First-principles data

At the DFT-PBEsol level, TaTi (space group Cmmm, #65) shows a DOS within ~0.2 eV of E_F of 1.718 states/eV per atom and a mean carrier speed at the Fermi energy of 3.671 10⁵ m/s.